[r2SCAN on HSE06 geometries] diamond (carbon), nitrogen-vacancy (NV) center (V_C–N_C), Q = 0, S = 1/2, point group ~Cs (remark: may be spin-contaminated): total net spin on carbon atoms = 0.97 electrons, total net spin on nitrogen atoms = 0.03 electrons
[DD-PBE0 on HSE06 geometries] 4H-carborundum, interstitial Ta atom (Ta_i), polytype 4H, defect charge +2, total spin 1/2, point group close to Cs: total net spin on carbon atoms = 0.40 electrons, total net spin on silicon atoms = 0.23 electrons, total net spin on tantalum atoms = 0.37 electrons